Simulation summary

At the DFT-HSE06 level, the Ge-Ti pair (Ge_{Zr}–Ti_{Zr}) in monoclinic O2Zr (space group P2_1/c) (charge +1, spin 1/2, about C1 symmetry, nucleus: Zr with 7 O at 2.02 to 2.32 Å, 2.23 Å from the atom with the most spin) (remark: a lower, rearranged state exists; the isotropic part is numerically unsure by about 3 MHz; the isotropic part lacks core polarization) shows an A(⁹¹Zr) principal value (smallest in magnitude) of 5.73 MHz, a ⁹¹Zr hyperfine interaction tensor eigenvalue of second-largest magnitude of 7.78 MHz and a ⁹¹Zr hyperfine interaction tensor eigenvalue of greatest magnitude of 8.16 MHz.

At the DFT-HSE06 level, the Al-F pair (Al_{Hf}–F_{O}) in ordered Hf0.5Zr0.5O2 (space group Pc) (polar orthorhombic phase, Hf and Zr in alternate (001) planes, charge -1, spin 1/2, on the O site with 2 Hf and 1 Zr at a mean 2.11 Å, about C1 symmetry, nucleus: Zr with 6 O at 2.05 to 2.25 Å and 1 F at 2.56 Å, with the most spin) (remark: hardly checked against measurements for such a metal; much of the isotropic part may be the PAW potential's error; the isotropic part is numerically unsure by about 3 MHz; the orbital term is left out, and may be large; the isotropic part lacks core polarization) shows an A(⁹¹Zr) principal value (smallest in magnitude) of 16.0 MHz, a ⁹¹Zr hyperfine interaction tensor eigenvalue of second-largest magnitude of 63.8 MHz and a ⁹¹Zr hyperfine interaction tensor eigenvalue of greatest magnitude of 68.5 MHz.

At the DFT-HSE06 level, La on Zr's site next to La on Zr's site in ZrSiO4 (space group I41/amd) (charge -1, spin 1/2, about Cs symmetry, nucleus: Zr with 8 O at 2.08 to 2.32 Å, 4.53 Å from the atom with the most spin) (remark: the isotropic part is numerically unsure by about 3 MHz; the isotropic part lacks core polarization) shows an A(⁹¹Zr) principal value (smallest in magnitude) of 0.02 MHz, a ⁹¹Zr hyperfine interaction tensor eigenvalue of second-largest magnitude of 0.96 MHz and a ⁹¹Zr hyperfine interaction tensor eigenvalue of greatest magnitude of -7.84 MHz.